Task: estimate the DD-PBE0 result for a neutral vacant aluminum site in SnAl2O4 (tin aluminum oxide) (No. 40) (42-atom host supercell) (remark: doubtful).
Answer: calculated largest eigenvalue gap in the neighborhood of the Fermi level 2.556 eV